With transition-state theory on r2SCAN+rVV10, we obtain for (cyclopentadienyl)tris(dimethylamido)hafnium adsorbed on a full inhibitor layer of 1,2,4-triazole (bound by triazole + NH2* → C2H2N3* + NH3; 3.4 per nm²), less one molecule per cell, on amorphous Si3N4, surface groups: 4.3 NH2/nm² + 4.3 NH/nm² (surface cell area 1.16 nm², p = 10 Pa) (remark: not checked against measurements; one patch of a glass that a learned potential made; the slab has a lower form; with estimated vibrations) a log10(equilibrium coverage) of the molecularly adsorbed species at 250 °C, as a fraction of sites and with reactions neglected of -5.0. With transition-state theory on rev-vdW-DF2//r2SCAN+rVV10, we obtain for bis(ethylcyclopentadienyl)ruthenium adsorbed on a full inhibitor layer of butanethiol (bound by BuSH + OH* → C4H9S* + H2O; 3.3 per nm²) on amorphous HfO2 surface with an OH density of 6.7 nm⁻² (surface cell area 1.19 nm², p = 10 Pa) (remark: not checked against measurements; one patch of a glass that a learned potential made; with estimated vibrations) a log10(equilibrium coverage) of the molecularly adsorbed species at 250 °C, as a fraction of sites and with reactions neglected of -8.5. Calculations on HfCl4 adsorbed on a full inhibitor layer of 1,2,4-triazole (bound by triazole + OH* → C2H2N3* + H2O; 3.4 per nm²) on amorphous SiO2 surface with an OH density of 4.1 nm⁻² (surface cell area 1.45 nm², p = 10 Pa) with transition-state theory on HSE06-D3(BJ)//r2SCAN+rVV10 (remark: not checked against measurements; one patch of a glass that a learned potential made; the slab has a lower form; with estimated vibrations) yield a log10(equilibrium coverage) of the molecularly adsorbed species at 250 °C, as a fraction of sites and with reactions neglected of 0.0. With transition-state theory on rev-vdW-DF2//r2SCAN+rVV10, we obtain for (cyclopentadienyl)tris(dimethylamido)hafnium adsorbed on a full inhibitor layer of methanesulfonic acid (bound by MeSO3H → CH3SO3* + ½ H2; 5.4 per nm²) on clean (111) facet of Cu (surface cell area 1.48 nm², p = 10 Pa) (remark: not checked against measurements; the reference layer relaxed to a lower form; with estimated vibrations) a log10(equilibrium coverage) of the molecularly adsorbed species at 250 °C, as a fraction of sites and with reactions neglected of -10.0. With transition-state theory on rev-vdW-DF2//r2SCAN+rVV10, we obtain for dichlorodimethylsilane adsorbed on clean (0001) facet of Ru (surface cell area 1.01 nm², p = 10 Pa) (remark: this method missed its lab check on desorption) a log10(equilibrium coverage) of the molecularly adsorbed species at 250 °C, as a fraction of sites and with reactions neglected of -6.4. With transition-state theory on optB88-vdW//r2SCAN+rVV10, we obtain for MoCl5 adsorbed on a full inhibitor layer of 1,3-dimethylimidazol-2-ylidene (bound by IMe → C5H7N2* + ½ H2; 3.4 per nm²), less one molecule per cell, on clean (110) facet of W (surface cell area 1.48 nm², p = 10 Pa) (remark: not checked against measurements; with estimated vibrations) a log10(equilibrium coverage) of the molecularly adsorbed species at 400 °C, as a fraction of sites and with reactions neglected of 0.0. With transition-state theory on optB88-vdW//r2SCAN+rVV10, we obtain for dicarbonyl(cyclopentadienyl)(ethyl)ruthenium adsorbed on amorphous Al2O3 surface with an OH density of 7.2 nm⁻² (surface cell area 1.11 nm², p = 10 Pa) (remark: not checked against measurements; includes a surface proton's move; one patch of a glass that a learned potential made; the slab has a lower form) a log10(equilibrium coverage) of the molecularly adsorbed species at 250 °C, as a fraction of sites and with reactions neglected of -5.3. With transition-state theory on rev-vdW-DF2//r2SCAN+rVV10, we obtain for H2O adsorbed on a full inhibitor layer of acetylacetone (enol) (bound by Hacac → C5H7O2* + ½ H2; 3.3 per nm²) on bare Mo(110) (1.54 nm² cell, gas at 10 Pa) (remark: r2SCAN+rVV10 missed its lab check on layers' densities and losses; includes a rearrangement of the surface; the reference surface relaxed to a lower form) a log10(equilibrium coverage) of the molecularly adsorbed species at 250 °C, as a fraction of sites and with reactions neglected of -11.6.